Computed values

Task: estimate the DFT-r2SCAN result for UAuSb2 in P4/nmm.
Answer: formation energy per atom -0.49 eV/atom